Relaxed structures from a DFT study of Cu on Al's site in LaAlO3 (R-3c)

They can include metastable forms, forms that only their symmetry keeps from distorting, and reference structures, such as a clean host or a free molecule. Many lattices were held, and may come from another functional. Learned potentials proposed many of the starting structures, and made any amorphous part.

A supercell with the defect (31 Al, 1 Cu, 32 La and 96 O atoms, charge +2), relaxed in r2SCAN:
160
Lattice="0 0 -13.1112 0 -12.3987 4.3704 -10.7376 6.1994 4.3704" pbc="T T T"
O -0.159 -4.643 -9.825
O -3.938 -2.463 -9.825
O -1.242 -2.19 -9.846
O -2.833 -0.002 -9.834
La -0.047 0.01 -9.83
O -6.641 2.184 -9.822
Al -5.37 -3.1 -8.738
Al -0.048 -3.115 -8.709
Al -2.684 1.55 -8.741
O -1.421 -8.668 -7.652
O -2.518 -6.198 -7.656
O -6.799 0.638 -7.655
O -4.106 0.907 -7.651
O -4.108 -8.38 -7.642
La -0.001 -6.21 -7.645
O -4.116 -4.019 -7.643
O -1.441 -3.726 -7.644
O -5.214 -1.549 -7.642
La -2.699 -1.545 -7.636
O -1.42 0.638 -7.649
O -9.466 0.926 -7.641
O -7.804 3.112 -7.645
O -9.512 5.2 -7.646
Al -5.37 -9.294 -6.552
Al -0.002 -9.299 -6.557
Al -2.684 -4.65 -6.556
Al -5.366 0 -6.554
Al 0.001 -0.005 -6.559
Cu -8.053 4.649 -6.555
O -1.262 -10.207 -5.46
O -3.949 -9.937 -5.462
La -2.67 -7.755 -5.474
O -0.155 -7.75 -5.469
O -3.928 -5.573 -5.467
O -6.622 -5.295 -5.454
O -1.253 -5.28 -5.468
O -8.209 -3.103 -5.46
La -5.368 -3.089 -5.466
O -2.85 -3.101 -5.455
O -6.633 -0.905 -5.462
O -1.261 -0.919 -5.469
O -9.318 -0.643 -5.464
O -3.948 -0.631 -5.459
La -8.038 1.503 -5.46
La -2.67 1.542 -5.459
O -5.534 1.566 -5.474
O -9.254 3.667 -5.461
O -5.536 -7.749 -5.443
O -9.309 -5.571 -5.441
Al -5.321 -6.185 -4.402
Al 0.001 -6.198 -4.373
Al -8.053 -1.55 -4.37
Al -2.684 -1.55 -4.368
Al -5.333 3.066 -4.339
La -5.322 -9.309 -3.281
O -2.535 -9.297 -3.277
La -0.01 -9.293 -3.275
O -4.126 -7.109 -3.265
O -6.852 -6.768 -3.279
O -1.431 -6.836 -3.287
O -10.572 -4.666 -3.267
O -5.21 -4.656 -3.286
La -8.068 -4.604 -3.281
La -2.67 -4.642 -3.281
O -6.789 -2.457 -3.276
O -1.417 -2.461 -3.27
O -9.474 -2.195 -3.279
O -4.107 -2.189 -3.274
O -7.898 0.004 -3.281
La -5.367 -0.014 -3.267
O -2.517 -0.004 -3.276
La 0 -0.001 -3.29
O -9.485 2.195 -3.286
O -4.109 2.166 -3.27
O -6.797 2.471 -3.3
O -10.571 4.649 -3.298
La -8.053 4.649 -3.265
Al -2.684 -7.747 -2.187
Al -5.37 -3.097 -2.183
Al -2.684 1.55 -2.185
Al -8.05 1.553 -2.189
O -0.153 -10.853 -1.097
O -3.95 -8.667 -1.082
O -1.262 -8.388 -1.102
O -6.594 -8.3 -1.095
O -8.302 -6.212 -1.095
La -5.336 -6.163 -1.089
O -2.836 -6.2 -1.092
La -0.011 -6.209 -1.104
O -6.641 -4.026 -1.1
O -1.259 -4.01 -1.088
O -9.307 -3.738 -1.086
O -3.95 -3.744 -1.095
O -5.53 -1.555 -1.086
La -2.694 -1.555 -1.095
La -8.052 -1.534 -1.089
O -0.155 -1.539 -1.083
O -9.312 0.644 -1.096
O -3.94 0.63 -1.083
O -6.624 0.917 -1.103
La -10.736 3.099 -1.08
O -8.21 3.101 -1.097
Al 0 -9.3 -0.002
Al -8.042 -4.602 0.031
Al -2.684 -4.649 0
Al -5.369 0.001 0.002
Al -8.053 4.65 0
O -1.429 -9.929 1.083
O -5.213 -7.76 1.084
La -2.674 -7.744 1.096
O -6.797 -5.57 1.075
O -1.418 -5.555 1.096
O -9.466 -5.283 1.082
O -4.11 -5.29 1.088
O -7.878 -3.09 1.099
La -5.357 -3.09 1.103
O -2.533 -3.099 1.092
La -0.033 -3.136 1.09
O -9.48 -0.921 1.087
O -4.106 -0.911 1.102
O -6.794 -0.627 1.092
O -1.419 -0.632 1.083
O -10.574 1.548 1.101
La -8.051 1.551 1.08
O -5.216 1.554 1.097
La -2.698 1.558 1.089
O -6.792 3.739 1.098
O -9.475 4.012 1.096
Al -5.374 -6.198 2.181
Al -2.685 -1.552 2.187
Al -8.053 -1.55 2.185
Al -10.733 3.098 2.189
O -1.26 -11.466 3.27
La -5.369 -9.297 3.29
O -2.852 -9.295 3.276
La -0.002 -9.284 3.267
O -6.631 -7.112 3.275
O -1.262 -7.11 3.274
O -9.314 -6.839 3.272
O -3.952 -6.838 3.27
La -8.056 -4.651 3.29
La -2.699 -4.657 3.281
O -5.533 -4.647 3.27
O -9.313 -2.472 3.278
O -6.626 -2.178 3.283
O -8.229 -0.01 3.271
La -5.359 -0.006 3.275
O -9.309 2.471 3.296
La -8.053 4.649 3.266
Al -0.036 -12.366 4.34
Al -8.064 1.502 4.339
Al -2.685 -7.749 4.368
O -7.897 -6.201 5.468
La -5.372 -6.198 5.451
O -9.482 -4.017 5.474
O -6.794 -3.743 5.467
La -8.054 -1.566 5.46
O -10.576 -1.545 5.456
Al -8.057 -4.653 6.56
Al -10.736 -0.003 6.554

A supercell with the defect (65 Al, 1 Cu, 66 La and 198 O atoms, charge +2), relaxed in r2SCAN:
330
Lattice="-8.0532 10.8489 -8.7408 -8.0532 -10.8489 8.7408 5.3688 9.299 13.1112" pbc="T T T"
O -6.64 8.369 -5.471
O -9.306 8.659 -5.459
La -8.052 10.873 -5.46
Al -8.043 7.798 -4.339
O -10.568 4.648 -3.298
La -8.053 4.65 -3.262
O -5.211 4.641 -3.29
O -6.799 6.825 -3.297
O -9.468 7.115 -3.291
O -4.112 7.112 -3.284
O -7.879 9.307 -3.27
La -5.354 9.314 -3.266
O -6.791 11.766 -3.275
Al -10.739 6.196 -2.186
Al -5.372 6.202 -2.187
Al -8.052 10.853 -2.181
O -13.586 3.098 -1.09
La -10.74 3.098 -1.075
O -8.214 3.101 -1.101
La -5.366 3.099 -1.076
O -2.847 3.101 -1.094
O -11.997 5.278 -1.101
O -6.631 5.284 -1.101
O -9.313 5.562 -1.102
O -3.949 5.559 -1.104
La -2.681 7.749 -1.09
La -8.054 7.752 -1.075
O -5.537 7.751 -1.102
O -3.946 9.936 -1.093
O -6.628 10.219 -1.086
La -5.37 12.402 -1.094
Al -10.739 0.002 -0.002
Al -5.369 0.001 0
Al -8.053 4.65 -0.001
Al -2.683 4.649 -0.001
Al -5.369 9.299 0
O -14.845 -0.913 1.094
O -9.474 -0.911 1.088
O -4.106 -0.923 1.09
O -12.163 -0.641 1.09
O -6.791 -0.637 1.089
O -1.422 -0.644 1.092
O -10.578 1.549 1.091
O -5.208 1.549 1.092
O 0.159 1.549 1.094
La -13.423 1.555 1.095
La -8.053 1.551 1.096
La -2.684 1.553 1.095
O -12.159 3.736 1.091
O -6.79 3.735 1.089
O -1.423 3.734 1.091
O -9.476 4.012 1.088
O -4.108 4.013 1.09
La -10.739 6.198 1.097
O -7.893 6.2 1.088
La -5.368 6.196 1.095
O -2.524 6.199 1.087
O -9.476 8.384 1.092
O -4.11 8.379 1.086
O -6.792 8.663 1.093
La -8.056 10.85 1.09
O -5.201 10.847 1.102
La -2.683 10.847 1.075
O -6.789 13.039 1.103
O -4.106 13.314 1.102
La -5.371 15.499 1.075
O -4.111 17.678 1.102
Al -13.422 -1.544 2.186
Al -8.053 -1.546 2.186
Al -2.689 -1.547 2.186
Al -10.738 3.1 2.188
Al -5.369 3.1 2.187
Al 0 3.103 2.185
Al -8.056 7.747 2.186
Al -2.686 7.745 2.181
Al -5.366 12.396 2.187
O -9.316 -2.464 3.275
O -3.945 -2.463 3.28
O -12.004 -2.19 3.275
O -6.629 -2.188 3.274
O -13.587 -0.006 3.282
La -10.735 0.005 3.28
O -8.213 0 3.277
La -5.371 0.006 3.28
O -2.841 -0.005 3.278
O -12.001 2.183 3.276
O -6.632 2.186 3.277
O -1.263 2.186 3.278
O -9.316 2.462 3.277
O -3.946 2.46 3.276
O -10.898 4.649 3.278
La -8.053 4.648 3.278
O -5.53 4.649 3.278
La -2.685 4.645 3.277
O -0.161 4.65 3.278
O -9.315 6.836 3.278
O -3.947 6.832 3.275
O -6.632 7.112 3.278
O -1.262 7.116 3.277
O -8.211 9.299 3.279
La -5.383 9.284 3.265
O -2.859 9.29 3.27
O -6.626 11.486 3.284
O -1.27 11.483 3.292
O -3.939 11.772 3.298
La -2.685 13.949 3.263
O -5.527 13.957 3.291
O -3.941 16.124 3.3
Al -2.694 10.8 4.339
Al -5.406 15.53 4.34
Al -10.733 -3.096 4.372
Al -5.374 -3.097 4.373
Al -13.422 1.552 4.372
Al -8.053 1.551 4.371
Al -2.685 1.551 4.372
Al -10.737 6.198 4.37
Al -5.369 6.197 4.369
Al 0 6.198 4.368
Al -8.058 10.845 4.368
La -10.724 -6.194 5.47
O -7.898 -6.198 5.461
La -5.388 -6.193 5.476
O -9.477 -4.013 5.463
O -4.105 -4.016 5.46
O -6.792 -3.738 5.46
O -10.58 -1.55 5.462
O -5.211 -1.551 5.465
La -8.054 -1.547 5.465
La -2.697 -1.539 5.469
O -12.159 0.638 5.464
O -6.792 0.636 5.464
O -1.422 0.633 5.463
O -9.476 0.913 5.463
O -4.107 0.912 5.462
O -13.261 3.101 5.463
La -10.738 3.101 5.462
O -7.893 3.1 5.463
La -5.369 3.1 5.463
O -2.523 3.099 5.463
La 0 3.103 5.464
O -9.475 5.288 5.466
O -4.105 5.29 5.464
O 1.262 5.29 5.464
O -12.159 5.564 5.465
O -6.79 5.566 5.465
O -1.422 5.563 5.463
La -8.055 7.745 5.462
La -2.688 7.724 5.46
O -10.579 7.75 5.463
O -5.203 7.755 5.459
O 0.157 7.754 5.463
O -6.787 9.94 5.466
O -1.431 9.938 5.459
O -9.474 10.213 5.466
O -4.098 10.229 5.471
O -7.896 12.399 5.462
La -5.404 12.359 5.457
O -2.431 12.412 5.465
O -4.145 14.494 5.466
O -1.485 14.935 5.46
La -2.7 17.098 5.459
Al -8.054 -4.646 6.558
Al -10.735 0.002 6.555
Al -5.371 0.002 6.557
Al -8.053 4.649 6.554
Al -2.684 4.646 6.556
Al -5.369 9.293 6.555
Al 0.005 9.297 6.555
Cu -2.685 13.948 6.556
O -9.316 -5.564 7.646
O -6.629 -5.287 7.644
O -8.213 -3.099 7.648
O -2.84 -3.101 7.639
O -1.26 -0.916 7.648
O -9.315 -0.636 7.649
O -3.946 -0.637 7.646
La -8.052 1.551 7.644
La -2.685 1.552 7.648
O -3.946 3.735 7.647
O -6.633 4.013 7.65
O -1.261 4.015 7.649
La -10.738 6.198 7.643
La -5.368 6.194 7.646
O -2.844 6.201 7.647
La 0 6.198 7.644
O 2.524 6.201 7.649
O -1.262 8.393 7.649
O -3.946 8.662 7.647
O -0.168 10.866 7.639
O -6.611 13.31 7.637
O -1.224 13.402 7.646
O -2.938 15.485 7.648
La -8.054 -7.748 7.653
La -5.371 -3.097 7.652
O -6.632 -0.912 7.652
O -10.899 1.549 7.653
O -5.531 1.549 7.652
O -0.159 1.55 7.653
O -9.315 3.736 7.653
O 1.424 3.736 7.65
O -12.001 4.014 7.653
O -8.213 6.2 7.651
O -6.628 8.389 7.651
O -9.317 8.661 7.653
O 1.422 8.672 7.651
La -8.072 10.839 7.65
La -2.669 10.799 7.652
O -5.529 10.857 7.653
O -3.884 12.961 7.652
La -5.419 15.51 7.653
La 0.035 15.537 7.654
Al -8.053 -10.843 8.74
Al -5.369 -6.2 8.741
Al -8.054 -1.55 8.742
Al -2.683 -1.549 8.74
Al -10.738 3.1 8.742
Al -5.368 3.1 8.74
Al -0.001 3.101 8.741
Al -8.052 7.747 8.743
Al -2.684 7.743 8.742
Al 2.684 7.748 8.741
Al -5.415 12.383 8.772
Al 0.036 12.366 8.772
O -6.791 -6.835 9.834
La -8.053 -4.651 9.834
O -5.206 -4.649 9.829
O -6.792 -2.462 9.835
O -9.478 -2.184 9.834
O -4.106 -2.188 9.829
O -7.899 0.002 9.843
La -5.366 -0.003 9.83
O -2.524 0 9.833
O -9.479 2.186 9.844
O -4.108 2.186 9.837
O -6.795 2.471 9.842
O -1.422 2.464 9.836
O -10.577 4.648 9.842
La -2.684 4.649 9.83
O 0.163 4.649 9.835
La -8.052 4.65 9.816
O -5.204 4.651 9.83
O -6.791 6.835 9.836
O -1.424 6.836 9.833
O -9.474 7.11 9.844
O -4.107 7.117 9.833
O 1.259 7.116 9.83
O -7.891 9.3 9.834
La -5.372 9.284 9.837
O -2.524 9.303 9.829
La 0.002 9.28 9.842
O 2.849 9.296 9.838
O -4.116 11.492 9.823
O 1.262 11.468 9.841
O -6.808 11.77 9.838
O -1.429 11.773 9.811
Al -5.367 -3.102 10.925
Al -2.683 1.546 10.924
Al -8.052 1.553 10.927
Al -10.741 6.198 10.927
Al -5.365 6.198 10.923
Al -0.002 6.199 10.923
Al 2.687 10.85 10.929
Al -8.058 10.85 10.929
Al -2.682 10.85 10.925
O -6.632 -8.389 12.017
La -5.369 -6.2 12.018
O -6.631 -4.011 12.018
O -3.946 -3.736 12.018
La -8.041 -1.562 12.012
La -2.684 -1.553 12.017
O -5.527 -1.549 12.017
O -3.946 0.638 12.021
O -6.633 0.918 12.023
O -1.261 0.914 12.018
O -8.224 3.101 12.039
La -5.349 3.093 12.005
O -2.84 3.098 12.021
La -0.014 3.095 12.011
O -6.614 5.278 12.015
O -1.257 5.284 12.022
O -9.308 5.557 12.03
O -3.941 5.566 12.016
O 1.423 5.58 12.012
O -10.898 7.745 12.024
O -5.531 7.748 12.019
La -2.684 7.749 12.017
La -8.051 7.764 12.015
O -0.164 7.753 12.015
La 2.682 7.768 12.01
O -9.314 9.931 12.019
O -3.948 9.939 12.009
O 1.426 9.933 12.023
O -6.631 10.213 12.017
O -1.257 10.22 12.01
O 4.109 10.213 12.019
Al -5.364 -0.003 13.109
Al -8.007 4.665 13.081
Al -2.684 4.65 13.109
La -5.366 -3.105 14.201
O -4.108 -0.912 14.207
O -6.792 -0.638 14.202
La -8.004 1.537 14.198
La -2.685 1.546 14.202
O -5.216 1.552 14.205
O -6.811 3.738 14.216
O -1.422 3.736 14.207
O -4.114 4.016 14.199
O 1.266 4.019 14.198
O -7.893 6.191 14.199
La -5.35 6.21 14.202
O -2.528 6.2 14.204
La -0.017 6.213 14.202
O 2.851 6.181 14.214
Al -5.368 -6.199 15.294
Al -2.685 -1.553 15.295
Al -5.364 3.102 15.296
Al -0.005 3.097 15.297
O -3.947 -2.463 16.393
La -5.351 -0.013 16.39
O -2.84 0 16.389
O -6.635 2.18 16.396
O -1.256 2.184 16.394
O -3.947 2.463 16.386
O -5.526 4.649 16.39
O -0.153 4.647 16.388
La -2.683 4.652 16.391
Al -2.685 1.549 17.484
La -2.683 -1.551 18.575
O -1.428 0.634 18.577
O -4.112 0.916 18.571
